Calculated properties

- interfacial W in the Cu(111)/Si$_{3}$N$_{4}$(0001) coincidence interface (beta polymorph of Si$_{3}$N$_{4}$), 1 solute per 0.50 nm², 9:1 surface unit cell match, twist angle 0°, Si$_{3}$N$_{4}$ strain -0.3% and -0.3%: DFT-PBEsol (remark: not checked against measurements; an idealized interface, with no sites tried inside the Si3N4) segregation energy from a substitutional site in bulk Cu (negative if bound) (most stable site) -0.48 eV